With HISS+SOC, we obtain for L12 AlPt3 ((110) in-plane biaxial strain of -1.6%) a calculated band gap E_g of 0.00 eV.

Calculations on W6NbTa in P4/mmm with DFT (PBEsol) yield an enthalpy of formation of -0.08 eV atom⁻¹.

With rMS-RPBEl, we obtain for CaAuZn2Pb in I4mm a mean atomic volume of 22.6 Å3/atom.

Calculations on Ag3SbO4 in P-43n with TM yield an electronic DOS in a window of about ±0.4 eV centered on the Fermi energy of 0.403 states/eV per atom.

Calculations on RhZr2Ge in P21/m with HSE06 hybrid DFT yield an electronic DOS in a window of about ±0.2 eV centered on the Fermi energy of 0.579 states/eV per atom.

Calculations on AgFrS in Cmcm with HSE06 hybrid DFT yield a calculated band gap E_g of 2.66 eV.

With r2SCAN+SOC, we obtain for TaMoIr2 in Cmmm (remark: doubtful: it includes the strain energy of another functional's geometry) an enthalpy of formation of -0.48 eV atom⁻¹.

With HISS, we obtain for V4WMo in F-43m a K_0 of 269 GPa.

Calculations on AlCsC2S3O3 in P1 with r2SCAN meta-GGA yield an enthalpy of formation of -1.18 eV atom⁻¹.

Calculations on V2Se3 in R-3c with DFT (PBEsol) (remark: not the ground state; doubtful) yield a frequency of the lowest Γ-point optical mode (negative values denote imaginary frequencies) of 92.42 cm^-1.

With DFT (PBEsol), we obtain for PbSi5C6 in P-4m2 a G_Hill of 147.4 GPa, a modulus of elasticity (Hill average) of 354.0 GPa, an elastic constant C11 of 439.1 GPa, an elastic constant C12 of 30.87 GPa and an elastic constant C13 of 126.6 GPa.

Calculations on Mn2Cd3SeTe4 in I-4m2 with r2SCAN meta-GGA (remark: not the ground state) yield a frequency of the lowest Γ-point optical mode (negative values denote imaginary frequencies) of 30.38 cm^-1.

With DFT (PBEsol), we obtain for B3N2P in I-4m2 ((110) in-plane biaxial strain of -1.5%) a strain-induced change in total energy of 7.063 meV per atom and a direction-averaged in-plane stress σ_ip (positive for tension) of -10.02 GPa.

Calculations on SnAlLiS4 in I-4 with DFT (PBEsol) yield a K_0 of 27 GPa.

With rVV10, we obtain for alpha-Bi2SeO5 in Aem2 (under uniaxial strain of +1.6% in the [001] direction) (remark: without LO-TO splitting) a highest phonon wavenumber at q = 0 (without LO–TO splitting) of 742 cm^-1.

With DFT (PBEsol), we obtain for MnCaF6 in R-3m (with the lattice vectors of SrMnF6) a net magnetization of 0.38 Bohr magnetons per atom.